First-principles data

- triclinic Au(TeO3)Cl in P-1, No. 2: r2SCAN+rVV10 magnetic moment per atom 0.00 μ_B/atom
- tetragonal ordered MgTe0.5S0.5 in I-42d, No. 122: r2SCAN+rVV10 ionisation energy of a hydrogen-like donor 70.3 meV, effective donor Bohr radius aD 14.5 angstrom, static relative permittivity εr screening a point charge 7.1
- rhombohedral Fe3CoGa in R-3m, No. 166: r2SCAN formation energy from the elements -0.14 eV/atom
- NbSi31 in Cm: HSE06 computed band gap 0.84 eV
- Zr2V3Si4 in Pnma, (301) surface: r2SCAN vacuum work function 4.03 eV
- tetragonal Nb5Se2 in I4/mmm, No. 139: r2SCAN+rVV10 bulk modulus B 86 GPa
- Sr2TaO4 in I4/mmm: r2SCAN+rVV10 elongation of the equilibrium crystal shape 1, Wulff shape flatness 1.46, area fraction of the dominant facet family in the Wulff shape 42 %, weighted surface energy of the Wulff shape 0.732 J/m2, formation energy at a particle size of 5 nm -3.033 eV/atom, equilibrium morphology sphericity 0.87
- Sc8FeCu2 in C2/m: r2SCAN+rVV10 elongation of the equilibrium crystal shape 1.02, Wulff shape flatness 1.021, area fraction of the dominant facet family in the Wulff shape 20 %, weighted surface energy of the Wulff shape 1.60 J/m2, formation energy at a particle size of 5 nm 0.141 eV/atom, equilibrium morphology sphericity 0.96